First-principles data

At the r2SCAN+D3(BJ)+SOC level, the Mo<sub>Ti</sub> defect (8-fold site) in Ti<sub>5</sub>CuSb<sub>3</sub> in P6<sub>3</sub>/mcm, #193 (on 1 of 20 sublattice sites) shows a density of states within about 0.4 eV of the Fermi energy of 0.660 states/eV per atom.

According to HSE12s, a (110)-oriented surface of RhNi<sub>4</sub> in I4/mmm, #139 (t<sub>film</sub> = 5.4 Å) has a computed band gap of 0.00 eV.

According to DFT-HSE06, the (10-10) surface of ZrPd4Al3 in R-3m (6.3 Å film) has a WF of 3.88 eV.

According to PET-MAD-S 1.6 (machine-learned potential), YIn<sub>2</sub>Sc<sub>3</sub>Pd<sub>6</sub> in Immm, #71 has a formation energy per atom of -0.86 eV per atom.

At the DFT-PBEsol level, a neutral Br interstitial in KAs4O6Br in P6/mmm (36-atom cell) shows a computed widest DOS gap near the Fermi level E<sub>F</sub> of 2.429 eV and a computed energy separation between the highest filled and lowest empty states of 0.532 eV.

At the SOGGA level, a (11-20)-oriented surface of SrPb<sub>2</sub>Te<sub>3</sub> in P-3m1, #164 (t<sub>film</sub> = 11.5 Å) shows an E<sub>vac</sub> − E<sub>CBM</sub> of 3.43 eV.

According to DFT-PBEsol, Hf<sub>2</sub>ZrCo in Cmc2<sub>1</sub>, #36 has an average volume per atom of 18.6 A^3/atom.

At the DFT (LDA) level, a (11-20)-oriented surface of anti-CdCl2-type Y<sub>2</sub>C (t<sub>film</sub> = 5.3 Å) shows an E<sub>surf</sub> of 1.58 J/m2.